According to the learned potential PET-MAD, at its own relaxed structure and not DFT's, Li2Mg2Te3 (space group No. 166) has a volume in a learned potential, at its own relaxed structure of 29.23 Å³ per atom, a formation energy in a learned potential, at its own relaxed structures of -1.042 eV per atom and an energy above rivals in a learned potential, at its own relaxed structures of 94 meV per atom.